Compound, Space group, System, Functional, Longest center-to-vertex distance in the Na coordination polyhedron [Å]
orthorhombic CsNa2Bi, #59, -0.5% strain applied along the [010] axis, HSE06, 3.286